Computed values

* amorphous InGaZnO4 of low density (5.53 g/cm³), O vacancy (charge +1; the missing O was bonded to 1 Ga and 2 Zn; nearest metals Ga at 1.8 Å, Zn at 1.9 Å, Zn at 2.2 Å, Zn at 3.2 Å and Zn at 3.5 Å): HSE06 on r2SCAN geometries (remark: not checked against measurements; a learned potential made the glass; this form is never the stable one in HSE06) second-moment width √M2 of the full In, Ga and H ESR hyperfine envelope 102.3 mT, standard deviation of the full EPR spectrum due to In, Ga and H hyperfine splittings excluding the largest-contributing nucleus 69.6 mT, spin participation ratio (as a fraction of a cell of about 170 atoms) 0.041